DFT results

1. Tl₄PuSe₄ (C2/m): r²SCAN+rVV10 net magnetization 0.44 μ_B/atom
2. La₂CoInBi (P4/mmm): r²SCAN+rVV10 colour parameter L* 77, a* 1, CIELAB b* 0.00, chroma (C*ab) 1